At the rev-vdW-DF2 on r2SCAN+rVV10 geometries level, one Cr adatom on freestanding perfect 1H-WSe$_{2}$ monolayer with the in-plane lattice expanded by 2% biaxially (remark: the same calculation in r2SCAN+rVV10 missed its lab check) shows an adsorption energy at the most stable site, relative to the isolated atom (positive = bound) of 0.93 eV and a penetration transition-state energy vs. free atom of -0.14 eV.

At the r²SCAN level, the O-O pair (O off-centre on a vacant Ni site) in NiSi (Pnma) (MnP type structure, 96-site supercell, 2.80 Å apart, on lattice sites 3.34 Å apart, sharing 1 host neighbour, each O beside 3 Si) (remark: not checked against measurements; may include binding to the vacancy beside O) shows an E$_{bind}$ (> 0 attractive, < 0 repulsive) of -0.451 eV.

At the PBEsol on rescaled r2SCAN geometries level, interstitial B paired with Al substituting for Ru in Ru (ruthenium metal) (P6$_{3}$/mmc) (96-site supercell, 3.56 Å apart, sharing 2 host neighbours, B beside 6 Ru) (remark: not checked against measurements; the interaction reaches far, so further shells and periodic images may matter) shows an E$_{bind}$ (> 0 attractive, < 0 repulsive) of 0.082 eV.

At the PBEsol on rescaled r2SCAN geometries level, a pair of boron and nitrogen interstitials in Mo (molybdenum) (Im-3m) (108-site supercell, 1.56 Å apart, sharing 3 host neighbours, B beside 6 Mo, N beside 4 Mo) (remark: not checked against measurements; the interaction reaches far, so further shells and periodic images may matter) shows an E$_{bind}$ (> 0 attractive, < 0 repulsive) of -0.601 eV.

At the HSE06+rVV10 on r2SCAN+rVV10 geometries level, lone cesium adatom on suspended monolayer 1H-MoSe$_{2}$ with one Mo and three of its coordinating Se atoms missing, cut from the upper surface (remark: the same calculation in r2SCAN+rVV10 missed its lab check) shows an adsorption energy at the most stable site, relative to the isolated atom (positive = bound) of 3.11 eV, a penetration transition-state energy vs. free atom of 0.55 eV, an energy relative to an adatom on the pristine sheet at its deepest site of -1.29 eV and a transition-state energy of through-layer migration, adatom on the pristine layer as reference of 2.37 eV.

According to RPBE on rescaled r2SCAN geometries, a pair of substitutional Ni and S atoms on the Cu sublattice of Cu (copper) (Fm-3m) (108-site supercell, 4.40 Å apart, on lattice sites 4.37 Å apart, sharing 2 host neighbours) (remark: the same calculation in r2SCAN missed its lab check on indium's pairs in Cu and Ag) has an E$_{bind}$ (> 0 attractive, < 0 repulsive) of 0.006 eV.

At the HSE06+rVV10 on r2SCAN+rVV10 geometries level, 1T-TiS$_{2}$ monolayer, free-standing, with one top-side S point vacancy and one V atom (remark: the same calculation in r2SCAN+rVV10 missed its lab check; a lower state that displaces an atom of the sheet isn't counted) shows an adsorption energy at the most stable site, relative to the isolated atom (positive = bound) of 4.10 eV and an energy relative to an adatom on the pristine sheet at its deepest site of -0.03 eV.

At the r2SCAN+rVV10 level, one S atom on free-standing monolayer 1H-WS2 with one S vacancy in the upper face (remark: barely checked against measurements) shows an E$_{b}$ (most stable site, vs. free atom, positive when bound) of 6.14 eV and a deepest-site energy referenced to an adatom on the defect-free sheet of -4.30 eV.